Computed values

SrCaPt6Al4 (P6/mmm) by HSE (remark: without LO-TO splitting) -> highest-frequency Γ mode without LO–TO splitting 427 cm-1